{"formula": "Co3Fe", "sg": "C2/m, no. 12", "xc": "PBEsol", "mean distance from the Co site to its 12 nearest neighbours [Å]": 2.462}
{"formula": "CoFe3", "sg": "C2/m, no. 12", "xc": "PBE", "mean distance from the Co site to its 12 nearest neighbours [Å]": 2.470}
{"formula": "CrCoB8", "sg": "C2/m", "xc": "PBE", "mean distance from the Co site to its 12 nearest neighbours [Å]": 2.153}